Calculated properties

HF(a) → F(a) + H(a) dissociation step on the Mo(321) facet
functional: rev-vdW-DF2
F-H distance in the transition state (breaking bond): 1.19 Å
magnitude of the transition state's imaginary frequency (rigid slab): 1011 cm-1
net Bader charge on the adsorbate in the transition state: -0.45 e
zero-point correction to the forward barrier: -0.14 eV